Simulation summary

formula & case & theory & remark & result \\
\hline
isolated neutral Si–Ba atom pair & lowest state found, E_int/Vnn, with Vnn the nuclear repulsion energy & scalar-relativistic r2SCAN & not checked against measurements & Coulomb screening factor for atoms 1.2 Å apart 0.00781; Coulomb screening factor for atoms 1.3 Å apart 0.00576; Coulomb screening factor for atoms 1.4 Å apart 0.00415; Coulomb screening factor for atoms 1.5 Å apart 0.00293; Coulomb screening factor for atoms 1.6 Å apart 0.00201; Coulomb screening factor for atoms 1.8 Å apart 0.000842 \\
isolated neutral B–Ba atom pair & lowest state found, E_int/Vnn, with Vnn the nuclear repulsion energy & scalar-relativistic r2SCAN & not checked against measurements & Coulomb screening factor for atoms 0.45 Å apart 0.0911; Coulomb screening factor for atoms 0.5 Å apart 0.0760; Coulomb screening factor for atoms 0.6 Å apart 0.0531; Coulomb screening factor for atoms 0.7 Å apart 0.0379; Coulomb screening factor for atoms 0.8 Å apart 0.0280; Coulomb screening factor for atoms 0.9 Å apart 0.0210 \\
isolated neutral Ca–Ru atom pair & lowest state found, E_int/Vnn, with Vnn the nuclear repulsion energy & scalar-relativistic r2SCAN & not checked against measurements & Coulomb screening factor for atoms 0.25 Å apart 0.182; Coulomb screening factor for atoms 0.3 Å apart 0.145; Coulomb screening factor for atoms 0.35 Å apart 0.115; Coulomb screening factor for atoms 0.4 Å apart 0.0916; Coulomb screening factor for atoms 0.45 Å apart 0.0741; Coulomb screening factor for atoms 0.5 Å apart 0.0607 \\
isolated neutral Ni–Tl atom pair & lowest state found, E_int/Vnn, with Vnn the nuclear repulsion energy & scalar-relativistic r2SCAN & not checked against measurements; lacks spin-orbit coupling, which matters here & Coulomb screening factor for atoms 1 Å apart 0.00568; Coulomb screening factor for atoms 1.1 Å apart 0.00399; Coulomb screening factor for atoms 1.2 Å apart 0.00278; Coulomb screening factor for atoms 1.3 Å apart 0.00191; Coulomb screening factor for atoms 1.4 Å apart 0.00130; Coulomb screening factor for atoms 1.5 Å apart 0.000855 \\
isolated neutral S–As atom pair & lowest state found, E_int/Vnn, with Vnn the nuclear repulsion energy & scalar-relativistic r2SCAN & not checked against measurements & Coulomb screening factor for atoms 1.1 Å apart 0.00824; Coulomb screening factor for atoms 1.2 Å apart 0.00564; Coulomb screening factor for atoms 1.3 Å apart 0.00361; Coulomb screening factor for atoms 1.4 Å apart 0.00207; Coulomb screening factor for atoms 1.5 Å apart 0.000951; Coulomb screening factor for atoms 1.6 Å apart 0.000154 \\
isolated Br⁰–Br⁰ atom pair & lowest state found, E_int/Vnn, with Vnn the nuclear repulsion energy & scalar-relativistic r2SCAN & not checked against measurements & Coulomb screening factor for atoms 2.2 Å apart -0.000277 \\
isolated neutral Nb–Te atom pair & lowest state found, E_int/Vnn, with Vnn the nuclear repulsion energy & scalar-relativistic r2SCAN & not checked against measurements & Coulomb screening factor for atoms 0.8 Å apart 0.0160; Coulomb screening factor for atoms 0.9 Å apart 0.0113; Coulomb screening factor for atoms 1 Å apart 0.00826; Coulomb screening factor for atoms 1.1 Å apart 0.00610; Coulomb screening factor for atoms 1.2 Å apart 0.00450; Coulomb screening factor for atoms 1.3 Å apart 0.00331 \\
isolated neutral Ca–Sn atom pair & lowest state found, E_int/Vnn, with Vnn the nuclear repulsion energy & scalar-relativistic r2SCAN & not checked against measurements & Coulomb screening factor for atoms 1.2 Å apart 0.00630; Coulomb screening factor for atoms 1.3 Å apart 0.00466; Coulomb screening factor for atoms 1.4 Å apart 0.00342; Coulomb screening factor for atoms 1.5 Å apart 0.00250; Coulomb screening factor for atoms 1.6 Å apart 0.00182; Coulomb screening factor for atoms 1.8 Å apart 0.000960 \\
isolated neutral V–Te atom pair & lowest state found, E_int/Vnn, with Vnn the nuclear repulsion energy & scalar-relativistic r2SCAN & not checked against measurements; r2SCAN's free V atom has a configuration that isn't the lowest in CCSD(T) & Coulomb screening factor for atoms 1 Å apart 0.00998; Coulomb screening factor for atoms 1.1 Å apart 0.00727; Coulomb screening factor for atoms 1.2 Å apart 0.00516; Coulomb screening factor for atoms 1.3 Å apart 0.00369; Coulomb screening factor for atoms 1.4 Å apart 0.00261; Coulomb screening factor for atoms 1.5 Å apart 0.00179 \\
an isolated pair of neutral Tc and La atoms & lowest electronic state found, the interaction energy over the bare nuclei's repulsion & scalar-relativistic r2SCAN & not checked against measurements; r2SCAN's free Tc atom has a configuration that isn't the lowest in CCSD(T); r2SCAN's free La atom has a configuration that isn't the lowest in CCSD(T) & Coulomb screening factor for atoms 1.1 Å apart 0.00486; Coulomb screening factor for atoms 1.2 Å apart 0.00321; Coulomb screening factor for atoms 1.3 Å apart 0.00207; Coulomb screening factor for atoms 1.4 Å apart 0.00128; Coulomb screening factor for atoms 1.5 Å apart 0.000728; Coulomb screening factor for atoms 1.6 Å apart 0.000351 \\
isolated neutral Zr–Mo atom pair & lowest state found, E_int/Vnn, with Vnn the nuclear repulsion energy & scalar-relativistic r2SCAN & not checked against measurements & Coulomb screening factor for atoms 0.7 Å apart 0.0238; Coulomb screening factor for atoms 0.8 Å apart 0.0167; Coulomb screening factor for atoms 0.9 Å apart 0.0114 \\
an isolated pair of neutral N and Mo atoms & lowest electronic state found, the interaction energy over the bare nuclei's repulsion & scalar-relativistic r2SCAN & not checked against measurements & Coulomb screening factor for atoms 1 Å apart 0.00750; Coulomb screening factor for atoms 1.1 Å apart 0.00396; Coulomb screening factor for atoms 1.2 Å apart 0.00160; Coulomb screening factor for atoms 1.3 Å apart 1.88e-05; Coulomb screening factor for atoms 1.4 Å apart -0.00100; Coulomb screening factor for atoms 1.5 Å apart -0.00161 \\
isolated neutral As–Y atom pair & lowest state found, E_int/Vnn, with Vnn the nuclear repulsion energy & scalar-relativistic r2SCAN & not checked against measurements & Coulomb screening factor for atoms 1.3 Å apart 0.00323; Coulomb screening factor for atoms 1.4 Å apart 0.00229; Coulomb screening factor for atoms 1.5 Å apart 0.00161; Coulomb screening factor for atoms 1.6 Å apart 0.00106; Coulomb screening factor for atoms 1.8 Å apart 0.000357; Coulomb screening factor for atoms 2 Å apart -7.48e-05 \\
isolated neutral Y–Ba atom pair & lowest state found, E_int/Vnn, with Vnn the nuclear repulsion energy & scalar-relativistic r2SCAN & not checked against measurements & Coulomb screening factor for atoms 0.8 Å apart 0.0160; Coulomb screening factor for atoms 0.9 Å apart 0.0116; Coulomb screening factor for atoms 1 Å apart 0.00870; Coulomb screening factor for atoms 1.1 Å apart 0.00657; Coulomb screening factor for atoms 1.2 Å apart 0.00497; Coulomb screening factor for atoms 1.3 Å apart 0.00375 \\
isolated neutral Al–Xe atom pair & lowest state found, E_int/Vnn, with Vnn the nuclear repulsion energy & scalar-relativistic r2SCAN & not checked against measurements & Coulomb screening factor for atoms 3.25 Å apart 6.15e-06; Coulomb screening factor for atoms 3.5 Å apart -7.12e-06 \\
an isolated pair of neutral As and Cs atoms & lowest electronic state found, the interaction energy over the bare nuclei's repulsion & scalar-relativistic r2SCAN & not checked against measurements & Coulomb screening factor for atoms 0.3 Å apart 0.122; Coulomb screening factor for atoms 0.35 Å apart 0.0964; Coulomb screening factor for atoms 0.4 Å apart 0.0766; Coulomb screening factor for atoms 0.45 Å apart 0.0607; Coulomb screening factor for atoms 0.5 Å apart 0.0491; Coulomb screening factor for atoms 0.6 Å apart 0.0337 \\
isolated neutral C–In atom pair & lowest state found, E_int/Vnn, with Vnn the nuclear repulsion energy & scalar-relativistic r2SCAN & not checked against measurements & Coulomb screening factor for atoms 1.6 Å apart 0.000393; Coulomb screening factor for atoms 1.8 Å apart -0.000747; Coulomb screening factor for atoms 2 Å apart -0.00135 \\
isolated neutral Li–Ge atom pair & lowest state found, E_int/Vnn, with Vnn the nuclear repulsion energy & scalar-relativistic r2SCAN & not checked against measurements & Coulomb screening factor for atoms 1.3 Å apart 0.00649; Coulomb screening factor for atoms 1.4 Å apart 0.00487; Coulomb screening factor for atoms 1.5 Å apart 0.00311; Coulomb screening factor for atoms 1.6 Å apart 0.00162; Coulomb screening factor for atoms 1.8 Å apart -0.000605; Coulomb screening factor for atoms 2 Å apart -0.00202 \\
isolated neutral N–Ta atom pair & lowest state found, E_int/Vnn, with Vnn the nuclear repulsion energy & scalar-relativistic r2SCAN & not checked against measurements & Coulomb screening factor for atoms 0.5 Å apart 0.0517; Coulomb screening factor for atoms 0.6 Å apart 0.0341; Coulomb screening factor for atoms 0.7 Å apart 0.0223 \\
an isolated pair of neutral B and Rb atoms & lowest electronic state found, the interaction energy over the bare nuclei's repulsion & scalar-relativistic r2SCAN & not checked against measurements & Coulomb screening factor for atoms 0.9 Å apart 0.0236; Coulomb screening factor for atoms 1 Å apart 0.0169; Coulomb screening factor for atoms 1.1 Å apart 0.0121; Coulomb screening factor for atoms 1.2 Å apart 0.00866; Coulomb screening factor for atoms 1.3 Å apart 0.00625; Coulomb screening factor for atoms 1.4 Å apart 0.00456 \\
isolated neutral He–Pt atom pair & lowest state found, E_int/Vnn, with Vnn the nuclear repulsion energy & scalar-relativistic r2SCAN & not checked against measurements & Coulomb screening factor for atoms 0.1 Å apart 0.424; Coulomb screening factor for atoms 0.125 Å apart 0.361; Coulomb screening factor for atoms 0.15 Å apart 0.309; Coulomb screening factor for atoms 0.2 Å apart 0.227; Coulomb screening factor for atoms 0.25 Å apart 0.173; Coulomb screening factor for atoms 0.3 Å apart 0.137 \\
isolated neutral Co–Rb atom pair & lowest state found, E_int/Vnn, with Vnn the nuclear repulsion energy & scalar-relativistic r2SCAN & not checked against measurements; r2SCAN's free Co atom has a configuration that isn't the lowest in CCSD(T) & Coulomb screening factor for atoms 1.5 Å apart 0.00103; Coulomb screening factor for atoms 1.6 Å apart 0.000696; Coulomb screening factor for atoms 1.8 Å apart 0.000269; Coulomb screening factor for atoms 2 Å apart 7.24e-05; Coulomb screening factor for atoms 2.2 Å apart -4.75e-05; Coulomb screening factor for atoms 2.4 Å apart -0.000138 \\
an isolated pair of neutral B and Si atoms & lowest electronic state found, the interaction energy over the bare nuclei's repulsion & scalar-relativistic r2SCAN & not checked against measurements & Coulomb screening factor for atoms 0.7 Å apart 0.0543; Coulomb screening factor for atoms 0.8 Å apart 0.0405; Coulomb screening factor for atoms 0.9 Å apart 0.0305; Coulomb screening factor for atoms 1 Å apart 0.0225; Coulomb screening factor for atoms 1.1 Å apart 0.0158; Coulomb screening factor for atoms 1.2 Å apart 0.0103 \\
isolated neutral Li–Sc atom pair & lowest state found, E_int/Vnn, with Vnn the nuclear repulsion energy & scalar-relativistic r2SCAN & not checked against measurements & Coulomb screening factor for atoms 0.3 Å apart 0.225; Coulomb screening factor for atoms 0.35 Å apart 0.183; Coulomb screening factor for atoms 0.4 Å apart 0.149; Coulomb screening factor for atoms 0.45 Å apart 0.123; Coulomb screening factor for atoms 0.5 Å apart 0.104; Coulomb screening factor for atoms 0.6 Å apart 0.0768 \\
isolated neutral Al–As atom pair & lowest state found, E_int/Vnn, with Vnn the nuclear repulsion energy & scalar-relativistic r2SCAN & not checked against measurements & Coulomb screening factor for atoms 1.8 Å apart 8.72e-05; Coulomb screening factor for atoms 2 Å apart -0.000486; Coulomb screening factor for atoms 2.2 Å apart -0.000777 \\
an isolated pair of neutral N and Y atoms & lowest electronic state found, the interaction energy over the bare nuclei's repulsion & scalar-relativistic r2SCAN & not checked against measurements & Coulomb screening factor for atoms 0.45 Å apart 0.0907; Coulomb screening factor for atoms 0.5 Å apart 0.0750; Coulomb screening factor for atoms 0.6 Å apart 0.0524; Coulomb screening factor for atoms 0.7 Å apart 0.0361; Coulomb screening factor for atoms 0.8 Å apart 0.0241; Coulomb screening factor for atoms 0.9 Å apart 0.0155 \\
isolated Ga⁰–Ga⁰ atom pair & lowest state found, E_int/Vnn, with Vnn the nuclear repulsion energy & scalar-relativistic r2SCAN & not checked against measurements & Coulomb screening factor for atoms 1.2 Å apart 0.00337; Coulomb screening factor for atoms 1.3 Å apart 0.00231; Coulomb screening factor for atoms 1.4 Å apart 0.00156; Coulomb screening factor for atoms 1.5 Å apart 0.00103; Coulomb screening factor for atoms 1.6 Å apart 0.000644; Coulomb screening factor for atoms 1.8 Å apart 0.000158 \\
isolated neutral Sc–Pb atom pair & lowest state found, E_int/Vnn, with Vnn the nuclear repulsion energy & scalar-relativistic r2SCAN & not checked against measurements & Coulomb screening factor for atoms 0.3 Å apart 0.118; Coulomb screening factor for atoms 0.35 Å apart 0.0922; Coulomb screening factor for atoms 0.4 Å apart 0.0725; Coulomb screening factor for atoms 0.45 Å apart 0.0577; Coulomb screening factor for atoms 0.5 Å apart 0.0468; Coulomb screening factor for atoms 0.6 Å apart 0.0317 \\
an isolated pair of neutral Ni and I atoms & lowest electronic state found, the interaction energy over the bare nuclei's repulsion & scalar-relativistic r2SCAN & not checked against measurements & Coulomb screening factor for atoms 0.7 Å apart 0.0225; Coulomb screening factor for atoms 0.8 Å apart 0.0157; Coulomb screening factor for atoms 0.9 Å apart 0.0108; Coulomb screening factor for atoms 1 Å apart 0.00728; Coulomb screening factor for atoms 1.1 Å apart 0.00492; Coulomb screening factor for atoms 1.2 Å apart 0.00336 \\
isolated neutral Ca–Zn atom pair & lowest state found, E_int/Vnn, with Vnn the nuclear repulsion energy & scalar-relativistic r2SCAN & not checked against measurements & Coulomb screening factor for atoms 0.2 Å apart 0.257; Coulomb screening factor for atoms 0.25 Å apart 0.196; Coulomb screening factor for atoms 0.3 Å apart 0.152; Coulomb screening factor for atoms 0.35 Å apart 0.120; Coulomb screening factor for atoms 0.4 Å apart 0.0974; Coulomb screening factor for atoms 0.45 Å apart 0.0803 \\
isolated neutral Se–Au atom pair & lowest state found, E_int/Vnn, with Vnn the nuclear repulsion energy & scalar-relativistic r2SCAN & not checked against measurements & Coulomb screening factor for atoms 0.8 Å apart 0.0119; Coulomb screening factor for atoms 0.9 Å apart 0.00822; Coulomb screening factor for atoms 1 Å apart 0.00566; Coulomb screening factor for atoms 1.1 Å apart 0.00385; Coulomb screening factor for atoms 1.2 Å apart 0.00260; Coulomb screening factor for atoms 1.3 Å apart 0.00174 \\
isolated neutral Zn–Cs atom pair & lowest state found, E_int/Vnn, with Vnn the nuclear repulsion energy & scalar-relativistic r2SCAN & not checked against measurements & Coulomb screening factor for atoms 0.7 Å apart 0.0228; Coulomb screening factor for atoms 0.8 Å apart 0.0157; Coulomb screening factor for atoms 0.9 Å apart 0.0108; Coulomb screening factor for atoms 1 Å apart 0.00748; Coulomb screening factor for atoms 1.1 Å apart 0.00532; Coulomb screening factor for atoms 1.2 Å apart 0.00386 \\